First-principles data

Calculations on Cu-[Al]-CHA zeolite with 1 Ge with the DFT code (rVV10) yield a CO binding energy of 152 kJ mol⁻¹, a N2 binding energy of 75.0 kJ mol⁻¹, a CO2 binding energy of 39.8 kJ mol⁻¹ and a pore-limiting diameter (PLD) of 3.4 Å.